Computed values

## Mg2ZnN2 [I4/mmm], (100) surface, 4.7 Å film
r2SCAN meta-GGA results
⟨dNN⟩: 1.894 Å
film thickness measured between the outermost atomic centers: 3.861 Å
minimum interatomic distance: 1.806 Å

## B₄N₃P [#38], P_B (q = 0) defect (next to 2 N), 64-atom cell, from the pure elements
r2SCAN meta-GGA results
ΔEf: 6.43 eV

## Ni₂RuW [#119]
DFT-LDA results
remark: doubtful: it includes the strain energy of another functional's geometry
E_form: -0.06 eV/atom

## ordered In₀.₅Ga₀.₅P [#115], Si_P defect (next to 4 In), 1 in 12
HSE06 hybrid DFT results
calculated maximum gap around the Fermi energy: 1.412 eV
calculated occupied-unoccupied gap: 0.000 eV
measured: In0.5Ga0.5P (phase not stated): band gap 1.83 eV (p-type layer in tandem cell)

## GeRh₂SiSr [#67]
OFR2 results
near-Fermi-level density of states (DOS, window half-width ≈ 0.4 eV): 0.517 states/eV per atom

## In3Se [R-3m], (10-10) surface, 4.5 Å film
HSE06 hybrid DFT results
near-Fermi-level density of states (DOS, window half-width ≈ 0.2 eV): 0.221 states/eV per atom

## Al₃CrO₈Zn₂ [#166], Pb_Cr defect, 1 in 4
r2SCAN meta-GGA results
remark: doubtful: two programs disagree under PBEsol
total magnetic moment per cell: 8 Bohr magnetons

## Mo₃S₄Te₄V [#44], v_S (q = 0) defect (next to 2 Mo and 1 V), 24-atom cell
mTASK results
near-Fermi-level density of states (DOS, window half-width ≈ 0.4 eV): 0.168 states/eV per atom

## Ag₂AlY₃ [#164], Y_Al (q = 0) defect, 36-atom cell
HSE06 hybrid DFT results
near-Fermi-level density of states (DOS, window half-width ≈ 0.4 eV): 0.635 states/eV per atom

## Au₂Mg₄Zn [#166], Au_Mg (q = 0) defect (11-fold site), 28-atom cell, from the pure elements
HSE06 hybrid DFT results
remark: doubtful: it includes the strain energy of another functional's geometry
ΔEf: 0.10 eV

## TiS3 [P21/m], Pb substituting for S (site 3 of 3), 1 in 24
PBEsol+DMFT results
maximum dynamically screened moment of a d shell in the paramagnetic state: 0.319 Bohr magnetons
largest instantaneous d-shell magnetic moment: 1.501 Bohr magnetons

## ordered CdSe₀.₅Te₀.₅ [#129], (100) surface, 4.2 Å film
SCAN+rVV10 results
remark: doubtful: it includes the strain energy of another functional's geometry
E_surf: 0.41 J/m²

## V5Ga2C3 [R-3m], neutral V vacancy (site 3 of 3), 40-atom cell, from the pure elements
BEEF-vdW results
remark: doubtful: it includes the strain energy of another functional's geometry
ΔEf: 2.80 eV

## GeMgTa [#129], (100) surface, 11.9 Å film
DFT (PBEsol) results
calculated Eg: 0.00 eV

## BaCdS₂ [#62], (001) surface, 13.8 Å film
HSE06 hybrid DFT results
calculated minimum vertical band gap: 3.033 eV

## Rh₆Si₄Y [#187], V_Si (q = 0) defect (9-fold site), 33-atom cell
DFT (PBEsol) results
near-Fermi-level density of states (DOS, window half-width ≈ 0.4 eV): 0.489 states/eV per atom

## PdZn₂Zr₂ [#127], (101) surface, 10.0 Å film
HSE06 hybrid DFT results
vacuum work function: 3.59 eV

## GaHf₄N₂Zn [#187]
r2SCAN meta-GGA results
unit-cell edge length a: 3.215 Å
length of lattice vector c: 13.79 Å

## kesterite-type Cu₂GeTe₄Zn, Pt_Zn defect, 1 in 4
AM05 results
remark: doubtful: it includes the strain energy of another functional's geometry
substitution energy: 0.81 eV

## Cl₆HfLi₂, S_Cl defect in a sheet, 1 in 24
HSE06 hybrid DFT results
ionization potential: 7.86 eV

## Ga₂PtRu [#123], Ga_Ru (q = 0) defect, 32-atom cell
DFT-LDA results
remark: doubtful: the average over energy may be far from the value at the Fermi level itself, and can even change the other way
near-Fermi-level density of states (DOS, window half-width ≈ 0.4 eV): 0.349 states/eV per atom

## Ni8Ga2Sb [C2/m], (001) surface, 10.9 Å film
r2SCAN meta-GGA results
near-Fermi-level density of states (DOS, window half-width ≈ 0.2 eV): 0.871 states/eV per atom

## BaAs2Te2Se6 [P-1]
GLLB-SC results
calculated Eg: 1.35 eV

## CsCrTe2 [R3m], neutral Cr vacancy, 28-atom cell
revTPSS results
remark: doubtful: the moment doesn't fit the electron count, so bands are partly filled on this k-mesh
total magnetic moment per cell: 15.3 Bohr magnetons
maximum local spin moment: 3.128 Bohr magnetons